* PrPm3Sm2N6 in C2/m: DFT (r2SCAN) praseodymium 5d occupation number per atom 1.5, normalized first moment of the occupied Pr 5d projected density of states about the VBM -1.81 eV, promethium 5d occupation number per atom 1.5, normalized first moment of the occupied Pm 5d projected density of states about the VBM -1.78 eV, samarium 5d occupation number per atom 1.5, normalized first moment of the occupied Sm 5d projected density of states about the VBM -1.77 eV
* Ti3Ni2Si3 in Cmcm: DFT (r2SCAN) nickel electric field gradient (Vzz) 1.59 ×10²¹ V/m², asymmetry parameter of the electric field gradient at Ni 0.35, abs(CQ) for Ni 6.23 MHz, max. NQR freq. (Ni) 3.18 MHz
* LiCu2TaSe4 in P-42m: r²SCAN+rVV10 theoretical minimum vertical band gap in the presence of SOC 2.08 eV
* K2PdSb2 in Cmcm: r²SCAN+rVV10 mean Bader basin volume V_Bader of K 23.2 Å^3, mean Bader basin volume V_Bader of Pd 24.3 Å^3, mean Bader basin volume V_Bader of Sb 44.6 Å^3
* CaCuZn in C2/m: DFT (r2SCAN) ε2^inter(0.5 eV) 76, ε2^inter(0.75 eV) 49, ε2^inter(1 eV) 30, ε2^inter(1.25 eV) 22, ε2^inter(1.5 eV) 21, ε2^inter(2 eV) 16
* Y8Zn2In in C2/m: DFT (r2SCAN) shortest Y–Zn bond length 2.97 Å, shortest Y–In bond length 3.16 Å
* ordered Rb0.5Na0.5SH in I4/m: r²SCAN with spin–orbit coupling valence-band spin splitting Δv 0.00 meV, k-linear spin-splitting coefficient of the valence band 0.00 eV Å, conduction-band spin splitting Δc 0.00 meV, spin-splitting parameter α of the conduction band 0.00 eV Å
* Pt8InGa2 in C2/m: DFT (r2SCAN) gallium 4s occupation number per atom 1.1, occupied Ga 4s band centre relative to EF -7.82 eV, gallium 4p occupation number per atom 2.2, occupied Ga 4p band centre relative to EF -4.77 eV
* K3TlCl4 in I4/mmm: r²SCAN+rVV10 average net Bader charge per K atom 0.85 e, average net Bader charge per Tl atom 0.70 e, average net Bader charge per Cl atom -0.81 e
* ZrNbMoIr in F-43m: DFT (r2SCAN) shortest Nb–Ir bond length 2.81 Å, shortest Nb–Mo bond length 2.81 Å, shortest Zr–Mo bond length 2.81 Å
* Ba6Bi6O17 in Immm: DFT (r2SCAN) oxygen 2p occupation number per atom 5.1, occupied O 2p band centre relative to EF -3.44 eV
* K2TiW3O12 in R-3m: DFT (r2SCAN) electron DOS effective mass 3.8 mₑ, effective density of states in the conduction band at room temperature 1.9e+20 cm^-3, energy distance from the lowest conduction band to the next 0.00 eV, hole effective mass 2.2 mₑ, hole DOS mass mdh 8.9 mₑ, effective density of states in the valence band at room temperature 6.7e+20 cm^-3